chalcopyrite CuTlTe2, (001) plane strained biaxially by -1.5%
functional: r²SCAN
computed bandgap: 0.0 eV
lab value: unstrained CuTlTe2 (phase not stated): band gap = 0.9 eV

MgY2GeO6 (#148)
functional: GGA-PBEsol
minimum optical phonon frequency ω_min at the Γ point (imaginary modes negative): 83.35 cm⁻¹
average electronic part of the relative permittivity: 4.324
directionally averaged long-wavelength refractive index: 2.079
signed birefringence (nε − nω): -0.047

V2IrC (R3m)
functional: r²SCAN
density of states within about 0.2 eV of the Fermi energy: 0.505 states/eV per atom
average vF: 3.195 10⁵ m/s

SrCo2GeP (#107)
functional: GGA-PBEsol
electron-phonon resistivity at 300 K: 27 μΩ-cm

MoRu (Pmma), on the lattice of MoPt
functional: r²SCAN
computed bandgap: 0.0 eV
lab value: unstrained Mo0.5Ru0.5 (alloy): band gap = 0 eV (a metal, no gap)

AuIrS2 (#166)
functional: HSE
computed Eg (direct): 2.586 eV

ScTiN (#156), constrained to the ScZrN lattice
functional: r²SCAN
density of states within about 0.2 eV of the Fermi energy: 0.811 states/eV per atom
average vF: 2.498 10⁵ m/s
ħω_p (directional average): 3.068 eV
in-plane Drude plasma frequency: 3.286 eV
bare c-axis plasma frequency ωp,c: 2.580 eV
direction-averaged ρλ: 14.93 10⁻¹⁶ Ω m²

Bi2ScAlO6 (#146), (0001) plane strained biaxially by -0.75%
functional: r2SCAN+D3(BJ)
εs: 45

TiNbZn4 (F-43m)
functional: DFT-LDA
density of states within about 0.2 eV of the Fermi energy: 1.131 states/eV per atom

Y3Sc2GaN6 (P4/mmm)
functional: PET-MAD-S 1.6 (machine-learned potential)
remark: without LO-TO splitting
highest Γ-point phonon frequency: 678 cm⁻¹

Rb2MgZnSTe2 (#8), constrained to the K2MgZnSTe2 lattice
functional: HSE
computed bandgap: 3.2 eV

ordered Ta0.25Nb0.75AsP (#1)
functional: HSE
enthalpy of formation: -0.7 eV per atom

Ta3MoSi2 (#42)
functional: GGA-PBEsol
remark: without LO-TO splitting
highest Γ-point phonon frequency: 444 cm⁻¹

ZnInPS (#160)
functional: HSE
computed bandgap: 1.7 eV

CaTaIr2Al (#119)
functional: r²SCAN
mean atomic volume: 19 Å^3/atom

C49 titanium disilicide (#63)
functional: r²SCAN
electron-phonon resistivity at 300 K: 17 μΩ-cm
lab value: resistivity = 60 μΩ cm (C49)

SrNbNO2 (P4mm)
functional: r²SCAN
elastic stiffness constant C33: 62.35 GPa
elastic stiffness constant C44: 71.30 GPa
polycrystalline Poisson's ratio ν (Hill average): 0.258
longitudinal wave velocity of the polycrystalline aggregate: 5.521 km/s
isotropic aggregate VS: 3.155 km/s
elastic Debye temperature θD: 433.0 K

B4P3Sb (#156), -0.5% [1-100] uniaxial strain
functional: BEEF-vdW
remark: doubtful: the smearing may have much effect on the result
minimum optical phonon frequency ω_min at the Γ point (imaginary modes negative): 106.1 cm⁻¹

KFeO6Cl (P312)
functional: PBEsol+U+SOC
remark: doubtful: the run may have ended in a false, metastable or unconverged electronic or spin state
maximum site-projected spin moment: 2.216 μ_B
highest atom-resolved orbital moment mL in absolute value: 0.655 μ_B

Al2CO (aluminum monoxycarbide) (#166), (11-20) plane strained biaxially by +3%
functional: vdW-DF
mean atomic volume: 11 Å^3/atom

half-Heusler TiPtGe
functional: rMS-RPBEl
computed Eg (direct): 1.917 eV

Cs2TiCl4Br2 (#12)
functional: GGA-PBEsol
εs: 9

ordered Mo0.75W0.25O3 (#8), (001) plane strained biaxially by -2.4%
functional: r²SCAN
remark: doubtful: two programs disagree under PBEsol
strain along the (001) plane normal: 3.864 %

CsCl-type ruthenium monosilicide (#221), under +3.38% shear between [110] and [001]
functional: r²SCAN
avg. NN distance rNN: 2.483 angstrom
shortest Ru–neighbor distance in the first coordination shell: 2.483 angstrom
maximum distance from Ru to its first-shell neighbors: 2.563 angstrom